| compound | space group | system | functional | remark | result |
|---|---|---|---|---|---|
| PdFeTe$_4$ | P2/m | - | PBEsol+DMFT | - | theoretical band gap 0.00 eV |
| Ti$_4$BTe$_2$ | I4/m | neutral interstitial boron (B$_{\mathrm{i}}$), simulation box of 28 atoms | mBEEF | - | average DOS within approximately ±0.4 eV of the Fermi level 0.666 states/eV per atom |
| SrCuGaN | P4/nmm | - | PBEsol | doubtful | average DOS within approximately ±0.2 eV of the Fermi level 0.272 states/eV per atom |
| Ti3Sb | I4/mcm | (101) surface, 9.3 Å film | HISS | doubtful: it includes the strain energy of another functional's geometry | surface formation energy 1.58 J/m2 |
| BiScS$_3$ | P2$_1$/m | phosphorus at the sulfur position (P$_{\mathrm{S}}$) (next to 3 Bi), 1 out of 24 | LDA | - | M$_{tot}$ per cell 1 Bohr magnetons; maximum local spin moment 0.678 Bohr magnetons |
| VBa$_2$O$_4$(001) surface | I4/mmm | 6.6 Å thick film | sX-LDA | - | theoretical band gap 3.08 eV |
| RhIrW$_2$ | I4/mmm | neutral missing iridium atom (v$_{\mathrm{Ir}}$), simulation box of 32 atoms | MS-PBEl | - | average DOS within approximately ±0.4 eV of the Fermi level 0.564 states/eV per atom |
| RhZrMg | P4/nmm | - | HSE06 | - | average DOS within approximately ±0.4 eV of the Fermi level 0.435 states/eV per atom |
| ZnAt2 | I-42d | neutral At-on-Zn antisite, 30-atom cell | PBEsol+SOC | doubtful | M$_{tot}$ per cell 0.470 Bohr magnetons; maximum local spin moment 0.167 Bohr magnetons; magnitude of the largest atomic orbital magnetic moment 0.122 Bohr magnetons |
| Ir3InAl2 | P4/mmm | neutral Ir-on-Al antisite, 24-atom cell | r²SCAN | - | average DOS within approximately ±0.4 eV of the Fermi level 0.338 states/eV per atom |
| YLa$_5$P$_2$As$_4$ | C2/m | - | HSE06 | doubtful: it includes the strain energy of another functional's geometry | enthalpy of formation -1.81 eV atom⁻¹ |
| Ga$_6$NAs$_4$Sb | Cm | neutral hydrogen interstitial defect (H$_{\mathrm{i}}$), supercell size: 36 atoms, reference: pure elements | PBEsol | - | defect formation energy -0.35 eV |
| Al$_3$In$_5$N$_8$ | Pm | - | HISS | - | theoretical largest gap near E$_F$ 2.657 eV; theoretical E$_{LUMO}$ − E$_{HOMO}$ 2.657 eV |
| WN$_2$ | Fd$\bar{3}$m | niobium at the tungsten position (Nb$_{\mathrm{W}}$), 1 out of 8 | r2SCAN+D3(BJ)-ATM | - | theoretical largest gap near E$_F$ 1.126 eV; theoretical E$_{LUMO}$ − E$_{HOMO}$ 0.000 eV |
| InN | - | niobium at the indium position (Nb$_{\mathrm{In}}$), 1 out of 18 | r2SCAN+D3(BJ)-ATM | - | energy of substitution -1.26 eV |
| TiBaS$_4$(001) surface | C2/c | 13.9 Å thick film | r2SCAN+D3(BJ) | - | surface formation energy 0.41 J/m2 |